{"formula": "BaPtZn2P", "sg": "I4mm", "xc": "r²SCAN", "ħω_p (intraband, unscreened) [eV]": 4.71, "minimum unscreened plasma energy over polarizations [eV]": 4.53, "energy of the lowest plasmon mode [eV]": 11.67, "solar absorptivity of the opaque material [%]": 52, "visible transmittance T_vis at a film thickness of 10 nm [%]": 34, "width of the hyperbolic region [eV]": 0.00}
{"formula": "UPuFeRu", "sg": "F-43m", "xc": "r²SCAN", "ħω_p (intraband, unscreened) [eV]": 3.17, "energy of the lowest plasmon mode [eV]": 14.57, "solar absorptivity of the opaque material [%]": 34, "visible transmittance T_vis at a film thickness of 10 nm [%]": 8, "mean imaginary dielectric constant ε₂ due to interband transitions at wavelengths of 800 to 2500 nm": 53}
{"formula": "Pd₅Au₂Al", "sg": "I4/mmm", "xc": "r²SCAN", "ħω_p (intraband, unscreened) [eV]": 4.29, "minimum unscreened plasma energy over polarizations [eV]": 3.58, "−Re(ε)/Im(ε) at a wavelength of 633 nm": 0.52, "solar absorptivity of the opaque material [%]": 33, "visible transmittance T_vis at a film thickness of 10 nm [%]": 24, "width of the hyperbolic region [eV]": 0.00}
{"formula": "CaPd₆Sn", "sg": "P-6m2", "xc": "r²SCAN", "ħω_p (intraband, unscreened) [eV]": 3.03, "minimum unscreened plasma energy over polarizations [eV]": 2.76, "energy of the lowest plasmon mode [eV]": 8.34, "−Re(ε)/Im(ε) at a wavelength of 633 nm": 0.43, "solar absorptivity of the opaque material [%]": 38, "visible transmittance T_vis at a film thickness of 10 nm [%]": 28}
{"formula": "Rh₂In₂Sn", "sg": "P4/mbm", "xc": "r²SCAN", "ħω_p (intraband, unscreened) [eV]": 4.71, "minimum unscreened plasma energy over polarizations [eV]": 4.56, "energy of the lowest plasmon mode [eV]": 13.14, "−Re(ε)/Im(ε) at a wavelength of 633 nm": 0.10, "solar absorptivity of the opaque material [%]": 44, "visible transmittance T_vis at a film thickness of 10 nm [%]": 29}
{"formula": "ZrTi2", "sg": "Cmcm", "xc": "r²SCAN", "ħω_p (intraband, unscreened) [eV]": 3.38, "minimum unscreened plasma energy over polarizations [eV]": 2.82, "energy of the lowest plasmon mode [eV]": 9.32, "−Re(ε)/Im(ε) at a wavelength of 633 nm": 0.09, "solar absorptivity of the opaque material [%]": 38, "visible transmittance T_vis at a film thickness of 10 nm [%]": 16}
{"formula": "Ti8C4ON3", "sg": "R-3m", "xc": "r²SCAN", "ħω_p (intraband, unscreened) [eV]": 5.30, "minimum unscreened plasma energy over polarizations [eV]": 4.65, "energy of the lowest plasmon mode [eV]": 12.21, "solar absorptivity of the opaque material [%]": 45, "visible transmittance T_vis at a film thickness of 10 nm [%]": 52, "width of the hyperbolic region [eV]": 0.00}
{"formula": "ScHf₂InN", "sg": "P4/mmm", "xc": "r²SCAN", "ħω_p (intraband, unscreened) [eV]": 3.82, "minimum unscreened plasma energy over polarizations [eV]": 3.60, "energy of the lowest plasmon mode [eV]": 13.65, "solar absorptivity of the opaque material [%]": 50, "visible transmittance T_vis at a film thickness of 10 nm [%]": 19, "width of the hyperbolic region [eV]": 0.00}
{"formula": "V₄InC₂S", "sg": "P-6m2", "xc": "r²SCAN", "ħω_p (intraband, unscreened) [eV]": 3.69, "minimum unscreened plasma energy over polarizations [eV]": 2.48, "energy of the lowest plasmon mode [eV]": 18.38, "solar absorptivity of the opaque material [%]": 44, "visible transmittance T_vis at a film thickness of 10 nm [%]": 25, "width of the hyperbolic region [eV]": 0.00}
{"formula": "Li₂AgSn₂", "sg": "I4₁/amd", "xc": "r²SCAN", "ħω_p (intraband, unscreened) [eV]": 4.46, "minimum unscreened plasma energy over polarizations [eV]": 3.84, "energy of the lowest plasmon mode [eV]": 12.09, "solar absorptivity of the opaque material [%]": 47, "visible transmittance T_vis at a film thickness of 10 nm [%]": 44, "width of the hyperbolic region [eV]": 0.00}
{"formula": "V₇Cr", "sg": "I4/mmm", "xc": "r²SCAN", "ħω_p (intraband, unscreened) [eV]": 6.14, "minimum unscreened plasma energy over polarizations [eV]": 5.38, "energy of the lowest plasmon mode [eV]": 7.00, "solar absorptivity of the opaque material [%]": 36, "visible transmittance T_vis at a film thickness of 10 nm [%]": 17, "width of the hyperbolic region [eV]": 0.00}
{"formula": "MnNi₅", "sg": "P-62m", "xc": "r²SCAN", "ħω_p (intraband, unscreened) [eV]": 5.01, "minimum unscreened plasma energy over polarizations [eV]": 4.59, "−Re(ε)/Im(ε) at a wavelength of 633 nm": 0.49, "solar absorptivity of the opaque material [%]": 33, "visible transmittance T_vis at a film thickness of 10 nm [%]": 24, "mean imaginary dielectric constant ε₂ due to interband transitions at wavelengths of 800 to 2500 nm": 41}
{"formula": "Ca2Ir3AgGe4", "sg": "P-4m2", "xc": "r²SCAN", "ħω_p (intraband, unscreened) [eV]": 4.11, "minimum unscreened plasma energy over polarizations [eV]": 3.09, "energy of the lowest plasmon mode [eV]": 16.63, "−Re(ε)/Im(ε) at a wavelength of 633 nm": 1.1, "solar absorptivity of the opaque material [%]": 35, "visible transmittance T_vis at a film thickness of 10 nm [%]": 40}
{"formula": "CrTe₂", "sg": "Cmce", "xc": "r²SCAN+rVV10", "ħω_p (intraband, unscreened) [eV]": 3.86, "minimum unscreened plasma energy over polarizations [eV]": 2.92, "energy of the lowest plasmon mode [eV]": 17.70, "solar absorptivity of the opaque material [%]": 56, "visible transmittance T_vis at a film thickness of 10 nm [%]": 40, "width of the hyperbolic region [eV]": 0.00}
{"formula": "NiPt₂", "sg": "Immm", "xc": "r²SCAN", "ħω_p (intraband, unscreened) [eV]": 6.58, "minimum unscreened plasma energy over polarizations [eV]": 6.12, "−Re(ε)/Im(ε) at a wavelength of 633 nm": 0.70, "solar absorptivity of the opaque material [%]": 26, "visible transmittance T_vis at a film thickness of 10 nm [%]": 19, "width of the hyperbolic region [eV]": 0.00}
{"formula": "SrRh₂Sb₂", "sg": "I4/mmm", "xc": "r²SCAN", "ħω_p (intraband, unscreened) [eV]": 3.92, "minimum unscreened plasma energy over polarizations [eV]": 3.68, "energy of the lowest plasmon mode [eV]": 12.01, "solar absorptivity of the opaque material [%]": 48, "visible transmittance T_vis at a film thickness of 10 nm [%]": 35, "width of the hyperbolic region [eV]": 0.00}
{"formula": "Ti₄Ir₅Cu", "sg": "P4/mmm", "xc": "r²SCAN", "ħω_p (intraband, unscreened) [eV]": 3.88, "minimum unscreened plasma energy over polarizations [eV]": 1.05, "energy of the lowest plasmon mode [eV]": 11.68, "solar absorptivity of the opaque material [%]": 44, "visible transmittance T_vis at a film thickness of 10 nm [%]": 16, "width of the hyperbolic region [eV]": 0.00}
{"formula": "Sc2PtAl", "sg": "P4/mmm", "xc": "r²SCAN", "ħω_p (intraband, unscreened) [eV]": 4.29, "minimum unscreened plasma energy over polarizations [eV]": 3.52, "energy of the lowest plasmon mode [eV]": 13.79, "−Re(ε)/Im(ε) at a wavelength of 633 nm": 0.13, "solar absorptivity of the opaque material [%]": 43, "visible transmittance T_vis at a film thickness of 10 nm [%]": 27}
{"formula": "GaSn", "sg": "Pm-3m", "xc": "r²SCAN", "ħω_p (intraband, unscreened) [eV]": 11.62, "energy of the lowest plasmon mode [eV]": 13.46, "−Re(ε)/Im(ε) at a wavelength of 633 nm": 1.8, "solar absorptivity of the opaque material [%]": 9, "visible transmittance T_vis at a film thickness of 10 nm [%]": 9, "mean imaginary dielectric constant ε₂ due to interband transitions at wavelengths of 800 to 2500 nm": 43}
{"formula": "Sc₅Ni₄Zn", "sg": "P4/mmm", "xc": "r²SCAN", "ħω_p (intraband, unscreened) [eV]": 5.55, "minimum unscreened plasma energy over polarizations [eV]": 5.10, "energy of the lowest plasmon mode [eV]": 13.48, "solar absorptivity of the opaque material [%]": 42, "visible transmittance T_vis at a film thickness of 10 nm [%]": 48, "width of the hyperbolic region [eV]": 0.00}
{"formula": "Y₂PdAu", "sg": "P4/mmm", "xc": "r²SCAN", "ħω_p (intraband, unscreened) [eV]": 5.87, "energy of the lowest plasmon mode [eV]": 11.57, "−Re(ε)/Im(ε) at a wavelength of 633 nm": 1.0, "solar absorptivity of the opaque material [%]": 37, "visible transmittance T_vis at a film thickness of 10 nm [%]": 59, "width of the hyperbolic region [eV]": 0.00}
{"formula": "Mg₂AlGe", "sg": "P2₁/m", "xc": "r²SCAN", "ħω_p (intraband, unscreened) [eV]": 4.69, "minimum unscreened plasma energy over polarizations [eV]": 3.49, "energy of the lowest plasmon mode [eV]": 14.26, "solar absorptivity of the opaque material [%]": 36, "visible transmittance T_vis at a film thickness of 10 nm [%]": 9, "width of the hyperbolic region [eV]": 0.00}
{"formula": "Ni₂PtAu", "sg": "P4/mmm", "xc": "r²SCAN", "ħω_p (intraband, unscreened) [eV]": 6.09, "minimum unscreened plasma energy over polarizations [eV]": 5.68, "−Re(ε)/Im(ε) at a wavelength of 633 nm": 0.82, "solar absorptivity of the opaque material [%]": 27, "visible transmittance T_vis at a film thickness of 10 nm [%]": 25, "width of the hyperbolic region [eV]": 0.00}
{"formula": "Sc₄CN", "sg": "P2/m", "xc": "r²SCAN", "ħω_p (intraband, unscreened) [eV]": 2.61, "minimum unscreened plasma energy over polarizations [eV]": 2.49, "energy of the lowest plasmon mode [eV]": 13.73, "solar absorptivity of the opaque material [%]": 62, "visible transmittance T_vis at a film thickness of 10 nm [%]": 58, "width of the hyperbolic region [eV]": 0.00}
{"formula": "ZrVRh₆", "sg": "P4/mmm", "xc": "r²SCAN", "ħω_p (intraband, unscreened) [eV]": 5.56, "minimum unscreened plasma energy over polarizations [eV]": 5.20, "energy of the lowest plasmon mode [eV]": 9.74, "−Re(ε)/Im(ε) at a wavelength of 633 nm": 0.38, "solar absorptivity of the opaque material [%]": 32, "visible transmittance T_vis at a film thickness of 10 nm [%]": 11}
{"formula": "YMgPtAg", "sg": "F-43m", "xc": "r²SCAN", "ħω_p (intraband, unscreened) [eV]": 6.09, "energy of the lowest plasmon mode [eV]": 12.14, "−Re(ε)/Im(ε) at a wavelength of 633 nm": 1.3, "solar absorptivity of the opaque material [%]": 31, "visible transmittance T_vis at a film thickness of 10 nm [%]": 55, "mean imaginary dielectric constant ε₂ due to interband transitions at wavelengths of 800 to 2500 nm": 27}
{"formula": "BaNi₂Bi₂", "sg": "I4/mmm", "xc": "r²SCAN", "ħω_p (intraband, unscreened) [eV]": 3.72, "minimum unscreened plasma energy over polarizations [eV]": 3.05, "energy of the lowest plasmon mode [eV]": 11.44, "−Re(ε)/Im(ε) at a wavelength of 633 nm": 0.08, "solar absorptivity of the opaque material [%]": 50, "visible transmittance T_vis at a film thickness of 10 nm [%]": 44}
{"formula": "Au₂SbSe", "sg": "Cm", "xc": "r²SCAN", "ħω_p (intraband, unscreened) [eV]": 3.81, "minimum unscreened plasma energy over polarizations [eV]": 1.57, "energy of the lowest plasmon mode [eV]": 13.42, "solar absorptivity of the opaque material [%]": 51, "visible transmittance T_vis at a film thickness of 10 nm [%]": 29, "width of the hyperbolic region [eV]": 0.79}
{"formula": "HfTiPd", "sg": "I4mm", "xc": "r²SCAN", "ħω_p (intraband, unscreened) [eV]": 4.51, "minimum unscreened plasma energy over polarizations [eV]": 4.11, "energy of the lowest plasmon mode [eV]": 13.24, "−Re(ε)/Im(ε) at a wavelength of 633 nm": 0.29, "solar absorptivity of the opaque material [%]": 39, "visible transmittance T_vis at a film thickness of 10 nm [%]": 19}
{"formula": "HfIrAl", "sg": "Pnma", "xc": "r²SCAN", "ħω_p (intraband, unscreened) [eV]": 3.50, "minimum unscreened plasma energy over polarizations [eV]": 2.89, "energy of the lowest plasmon mode [eV]": 19.01, "solar absorptivity of the opaque material [%]": 45, "visible transmittance T_vis at a film thickness of 10 nm [%]": 26, "width of the hyperbolic region [eV]": 0.00}
{"formula": "DyTl", "sg": "Pm-3m", "xc": "r²SCAN", "ħω_p (intraband, unscreened) [eV]": 4.41, "energy of the lowest plasmon mode [eV]": 4.68, "spectral width of the transmission window above the plasmon [eV]": 0.00, "−Re(ε)/Im(ε) at a wavelength of 633 nm": 0.22, "solar absorptivity of the opaque material [%]": 37, "visible transmittance T_vis at a film thickness of 10 nm [%]": 18}
{"formula": "Zr2ZnC", "sg": "R-3m", "xc": "r²SCAN", "ħω_p (intraband, unscreened) [eV]": 3.75, "minimum unscreened plasma energy over polarizations [eV]": 2.89, "energy of the lowest plasmon mode [eV]": 15.81, "solar absorptivity of the opaque material [%]": 49, "visible transmittance T_vis at a film thickness of 10 nm [%]": 36, "width of the hyperbolic region [eV]": 0.00}